Calculations on an O atom (bonded to 3 In; 3.59 Å from the defect) at an O vacancy holding one H (charge -1; as H on metal; the missing O was bonded to 2 Ga and 1 Zn; nearest metals Ga at 1.9 Å, Zn at 2.1 Å, Ga at 2.7 Å, Ga at 3.1 Å and Zn at 3.4 Å) in amorphous InGaZnO4 with r2SCAN (remark: such values missed their lab check; a learned potential made the glass; it may ionize in a larger cell; metals trap two of the electrons, and in HSE06 such forms are almost never as stable as charge +1) yield a nuclear quadrupole coupling constant C_Q of ¹⁷O of 4.69 MHz and a quadrupolar asymmetry parameter ηQ of 0.50.